{"compound": "Hg2Mo2O7", "space_group": "P2/c", "system": "substitutional platinum on the mercury site (Pt(Hg)), 1 in 8", "method": "HSE06 hybrid DFT", "calculated largest Eg near the Fermi energy [eV]": 2.268, "calculated gap between the highest occupied and lowest unoccupied levels [eV]": 2.268}
{"compound": "Y4Sb3Bi", "space_group": "Pm-3m", "system": "neutral bismuth self-interstitial (Bi(i)), 32-atom cell, from the pure elements", "method": "r2SCAN+rVV10", "formation energy E_f [eV]": 4.68}
{"compound": "ordered Hg0.25Zn0.75Se", "space_group": "Pmn2_1", "system": "substitutional silver on the mercury site (Ag(Hg)), 1 in 4", "method": "HSE06 hybrid DFT", "calculated largest Eg near the Fermi energy [eV]": 1.616, "calculated gap between the highest occupied and lowest unoccupied levels [eV]": 0.000}
{"compound": "Hf3ZrNi4Ga2BiSb", "space_group": "C2", "method": "PET-OMat-S (machine-learned potential)", "enthalpy of formation [eV atom⁻¹]": -0.57}
{"compound": "Na4CdAs2(11-20) surface", "space_group": "R-3m", "system": "5.1 Å film", "method": "HISS", "calculated bandgap energy [eV]": 1.34}
{"compound": "alpha-cristobalite germanium dioxide(001) surface", "system": "7.2 Å film", "method": "r2SCAN meta-GGA", "ionization potential [eV]": 8.33}
{"compound": "AuSnSb", "space_group": "R3", "system": "Pt substituting for Au (site 1 of 3), 1 in 12", "method": "r2SCAN meta-GGA", "density of states within about 0.4 eV of the Fermi energy [states/eV per atom]": 0.454}
{"compound": "MgHfSn2(10-10) surface", "space_group": "R-3m", "system": "4.8 Å film", "method": "HSE06 hybrid DFT", "remark": "doubtful", "density of states within about 0.2 eV of the Fermi energy [states/eV per atom]": 0.409}
{"compound": "MnHgSe2(11-20) surface", "space_group": "R-3m", "system": "6.7 Å film", "method": "r2SCAN meta-GGA", "mean nearest-neighbor separation [angstrom]": 2.569, "film thickness measured between the outermost atomic centers [angstrom]": 5.688, "shortest interatomic contact [angstrom]": 2.360}
{"compound": "Fe2Pd8Ag(100) surface", "space_group": "C2/m", "system": "6.6 Å film", "method": "r2SCAN meta-GGA", "remark": "doubtful: the result may have an error that comes from the set-up or the analysis", "largest on-site spin moment [μ_B]": 3.625}
{"compound": "WAl5", "space_group": "P6_322", "method": "DFT (PBEsol)", "density of states within about 0.4 eV of the Fermi energy [states/eV per atom]": 0.193}
{"compound": "Y4IrAg3(110) surface", "space_group": "P4/mmm", "system": "12.4 Å film", "method": "r2SCAN meta-GGA", "remark": "doubtful", "density of states within about 0.2 eV of the Fermi energy [states/eV per atom]": 0.692}